Calculated properties

At the r2SCAN on HSE06 geometries level, Li incorporated on the Ga sublattice in β-Ga2O3 (C2/m) (charge +1, spin 3/2, on the Ga site with 4 O at a mean 1.84 Å, about Cs symmetry, nucleus: Ga with 4 O at 1.82 to 1.89 Å, 3.54 Å from the atom with the most spin, mean of 2 alike) (remark: the ground state is unsure; the sign means little, as η is near 1) shows a CQ(⁶⁹Ga) of -21.9 MHz.
According to r2SCAN on HSE06 geometries, a Pt interstitial in wurtzite GaN (charge +3, spin 1/2, about C1 symmetry, nucleus: Ga with 4 N at 1.89 to 1.99 Å and 1 Ga at 2.73 Å, 3.94 Å from the atom with the most spin) (remark: this charge is never the stable one; the sign means little, as η is near 1) has a CQ(⁶⁹Ga) of -30.5 MHz.